Crystal & Symmetry & Method & Formation energy [eV per atom] \\
\hline
W₄Ti & R3̄m & DFT (PBE) & -0.1 \\